Q: What does revTPSS give for In2GaN3 in Cmc21 (remark: doubtful: the gap is so narrow that the bands may be crossed or inverted)?
A: The calculated min. direct gap is 0.074 eV.

Q: What does DFT-PBE give for WCrB8 in C2/m ((100) biaxial strain, ε = -3%)?
A: The V/N is 7.7 Å³ per atom.

Q: What does MACE-MPA-0 (machine-learned potential) give for AgInFe2Te4 in I-42m ((001) biaxial strain, ε = +1.5%)?
A: The strain energy E_s is 1.906 meV atom⁻¹ and the mean in-plane normal stress in the tension-positive convention is 0.655 GPa.

Q: What does DFT-PBE give for YSc2N3 in P-3m1?
A: The V/N is 12.5 Å³ per atom.

Task: estimate the DFT-PBEsol result for a sheet of SrBiO2F.
Answer: electron affinity χ 3.36 eV

Q: What does DFT-PBEsol give for ZnBi in Pbca (+4.5% biaxial strain in the (001) plane) (remark: doubtful)?
A: The strain energy E_s is 21.98 meV atom⁻¹.

Task: estimate the MACE-MPA-0 (machine-learned potential) result for AgCu2Sn in F-43m (remark: without LO-TO splitting).
Answer: maximum zone-center phonon frequency (no LO-TO splitting) 155 cm-1

Q: What does DFT-PBEsol give for α-bismuth (remark: without LO-TO splitting)?
A: The maximum zone-center phonon frequency (no LO-TO splitting) is 98 cm-1.
As measured, it has a highest zone-centre phonon of 2.9 THz (A7, A1g mode, pump-probe coherent phonon).

Q: What does DFT-PBE give for In2GaAl5N8 in P3m1 (-0.8% biaxial strain in the (0001) plane)?
A: The electron effective mass m* is 0.24 mₑ.

Q: What does PET-OMAD-S (machine-learned potential) give for ordered Mo0.5W0.5Se3 in P4mm (remark: doubtful: it relaxed to a cell whose proportions differ from the given one's by over 8%; without LO-TO splitting)?
A: The maximum zone-center phonon frequency (no LO-TO splitting) is 359 cm-1.

Q: What does DFT-PBE give for TiVGe2 in Pmm2?
A: The V/N is 15.4 Å³ per atom.

Task: estimate the DFT-r2SCAN result for NbWS3Se in P3m1 ((0001) biaxial strain, ε = +3%).
Answer: DOS near E_F (about ±0.2 eV) 0.485 states/eV per atom

Q: What does PET-MAD-S 1.6 (machine-learned potential) give for In4P2AsSb in Cm (remark: without LO-TO splitting)?
A: The maximum zone-center phonon frequency (no LO-TO splitting) is 304 cm-1.

Q: What does SevenNet-0 (machine-learned potential) give for RuCo3Si8 in R-3m (remark: without LO-TO splitting)?
A: The maximum zone-center phonon frequency (no LO-TO splitting) is 376 cm-1.

Task: estimate the DFT-r2SCAN result for CdIn2Se4 in C2 (remark: doubtful: it includes the strain energy of another functional's geometry).
Answer: relative energy E_rel (reference: I-42m ordering) -2.842 meV atom⁻¹

Task: estimate the DFT-PBE result for MnFePtCo in Pmmm.
Answer: V/N 12.6 Å³ per atom